With DFT-r2SCAN, we obtain for Ba- and Nb-codoped o-Hf0.5Zr0.5O2 (Pca2₁), Ba at 6.25% and Nb at 12.5% of the cation sublattice (stress-free, one quasi-random Hf13Zr13Nb4Ba2O64 cell) (remark: not checked against measurements) a mean electronic dielectric constant of 5.06.
With DFT (LDA), we obtain for Sc- and W-codoped o-HfO2 (Pca2₁), Sc at 12.5% and W at 6.25% of the cation sublattice (stress-free, one quasi-random Hf26Sc4W2O64 cell) (remark: not checked against measurements) a mean electronic dielectric constant of 5.36.
With DFT-r2SCAN, we obtain for nitrogen- and chlorine-codoped monoclinic ZrO2, space group P21/c, with N on 1.56% and Cl on 1.56% of anion sites (stress-free, Zr32O62NCl cell) (remark: not checked against measurements) a mean electronic dielectric constant of 4.95.
Calculations on polar orthorhombic (space group No. 29) ZrO2 co-substituted with La (6.25% of cation sites) and Sc (6.25% of cation sites) plus compensating O-site vacancies (3.12% of O sites) (stress-free, one quasi-random Zr28La2Sc2O62 cell) with DFT (LDA) (remark: not checked against measurements; a more distorted form of the stress-free polar phase is lower) yield a mean electronic dielectric constant of 5.38.